| formula | space group | system | functional | remark | result |
|---|---|---|---|---|---|
| tetragonal zirconium(IV) silicate (ZrSiO4) | I41/amd | nickel interstitial defect (Ni_i) | HSE06 | a lower state may be missing; less sure for a partly filled d or f shell; the carriers may be the host's own; a charge may not be stable; the host's gap may be too narrow; this method missed its lab check | charge-state transition level (2-/0) referenced to the VBM 5.88 eV; charge-state transition level (2-/0) under the CBM 0.57 eV |
| ordered Hf0.5Zr0.5O2 | Pc | tantalum incorporated on the hafnium sublattice (Ta_Hf), total magnetic moment 0 μB for q = -3 and 1 μB for q = -4 | r²SCAN | one charge would lose its carrier to a band; the host itself traps this carrier about as well; this method missed its lab check | charge-state transition level (4-/3-) referenced to the VBM 4.63 eV; charge-state transition level (4-/3-) under the CBM -0.17 eV |
| hexagonal lanthanum sesquioxide | P-3m1 | yttrium-hafnium pair (Y_La–Hf_La), lowest-energy structure taken separately for each charge | DD-r²SCAN | its two charges lie on unlike sites or axes; not checked against measurements | charge-state transition level (0/1+) referenced to the VBM 5.39 eV; linear pressure coefficient of ε(+1/0) − E_VBM 28 meV/GPa; pressure coefficient of EC − ε(+1/0) -25 meV/GPa |
| Si2N2O | Cmc21 | C on N's site, net spin 0 μB at charge +1 and 1 μB at charge 0 | HSE06 | - | charge-state transition level (0/1+) referenced to the VBM 0.11 eV; charge-state transition level (0/1+) under the CBM 6.48 eV |
| monoclinic indium gallium zinc oxide (InGaZnO4) | P2/m | oxygen-aluminum pair (O_i–Al_Zn), ordered-cation model, N↑ − N↓ equivalent to 0 μB at q = +1 and 1 μB at q = 0, q = +1 not in its lowest-energy configuration but a metastable one | r²SCAN | one charge is never the lowest (negative U); this method missed its lab check | charge-state transition level (0/1+) referenced to the VBM 0.79 eV; charge-state transition level (0/1+) under the CBM 1.00 eV |
| monoclinic hafnium(IV) oxide | P21/c | yttrium-niobium pair (Y_Hf–Nb_Hf), lowest-energy structure taken separately for each charge | HSEsol | its two charges lie on unlike sites or axes; not checked against measurements | charge-state transition level (1-/0) referenced to the VBM 4.10 eV; linear pressure coefficient of ε(0/-1) − E_VBM 23 meV/GPa; pressure coefficient of EC − ε(0/-1) -12 meV/GPa |
| cubic ordered Ga0.75Al0.25P | P-43m | manganese incorporated on the aluminum sublattice (Mn_Al), ordered phase of the alloy | r²SCAN with HSE06 band edges | less sure for a partly filled d or f shell; this method missed its lab check | charge-state transition level (0/1+) referenced to the VBM 0.30 eV; charge-state transition level (0/1+) under the CBM 1.98 eV; charge-state transition level (1-/0) referenced to the VBM 0.70 eV; charge-state transition level (1-/0) under the CBM 1.59 eV |
| alpha-quartz GeO2 | P3121 | Gd on Ge's site | r²SCAN with HSE06 band edges | an unsure finite-size correction; the carriers may be the host's own; a charge may not be stable; the host's gap may be too narrow; the carriers probably lie mostly on the host's atoms; this method missed its lab check; 4f levels left out | charge-state transition level (2+/3+) referenced to the VBM 0.60 eV; charge-state transition level (2+/3+) under the CBM 4.88 eV |
| rhombohedral lithium metaniobate | R3c | iron interstitial defect (Fe_i) | HSE06 | a lower state may be missing; a less sure level; may be too deep; less sure for a partly filled d or f shell; the host's gap is unsure; the guest may have taken a host atom's site; this method missed its lab check | charge-state transition level (0/1+) referenced to the VBM 4.72 eV; charge-state transition level (0/1+) under the CBM 0.41 eV |
| monoclinic zirconium(IV) oxide | - | magnesium-germanium pair (Mg_Zr–Ge_Zr), lowest-energy structure taken separately for each charge | HSE06 | the pair may not be bound; its two charges lie on unlike sites or axes; not checked against measurements | charge-state transition level (4-/2-) referenced to the VBM 4.12 eV; linear pressure coefficient of ε(-2/-4) − E_VBM 42 meV/GPa; pressure coefficient of EC − ε(-2/-4) -46 meV/GPa |
| wurtzite AlN | P63mc | Mo on Al's site, net spin 4 μB at charge -1 and 5 μB at charge -2 | HISS | this method missed its lab check | charge-state transition level (2-/1-) referenced to the VBM 5.63 eV; charge-state transition level (2-/1-) under the CBM 0.99 eV |
| α-aluminum(III) oxide | R-3c | lead incorporated on the aluminum sublattice (Pb_Al), total magnetic moment 0 μB for q = +1 and 1 μB for q = 0 | r²SCAN | this method missed its lab check | charge-state transition level (0/1+) referenced to the VBM 3.29 eV; charge-state transition level (0/1+) under the CBM 3.86 eV |
| extra Ag atom in OSG (SiCOH) with a methyl group on every Si | - | averaged over cells with only the lowest-energy site of each counted | PBEsol on r²SCAN geometries | not checked against measurements; the glass is a bond-switching model | charge-state transition level (0/1+) referenced to the VBM 3.12 eV; charge-state transition level (1-/0) referenced to the VBM 3.63 eV |
| quartz (silicon(IV) oxide) | P3221 | hafnium-fluorine pair (Hf_Si–F_O), spin magnetic moments of 1 and 0 μB in charge states 0 and -1, respectively, metastable in charge state -1 | HISS | it has rearranged away from the named sites; one charge is never the lowest (negative U); this method missed its lab check | charge-state transition level (1-/0) referenced to the VBM 5.34 eV; charge-state transition level (1-/0) under the CBM 3.64 eV |
| monoclinic ordered In0.125Al0.875N | Cm | palladium interstitial defect (Pd_i), ordered phase of the alloy | DD-RSH-CAM | a lower state may be missing; less sure for a partly filled d or f shell; a charge may not be stable; this method missed its lab check | charge-state transition level (3+/4+) referenced to the VBM 0.12 eV; charge-state transition level (3+/4+) under the CBM 5.09 eV |
| one W atom dissolved in the fluorosilicate dielectric (SiOF) with 7% F | - | averaged over cells with only the lowest-energy site of each counted | DD-PBE0 on r²SCAN geometries | not checked against measurements; the glass is a bond-switching model | charge-state transition level (2+/3+) referenced to the VBM 3.00 eV; charge-state transition level (1+/2+) referenced to the VBM 5.52 eV; charge-state transition level (0/1+) referenced to the VBM 6.33 eV |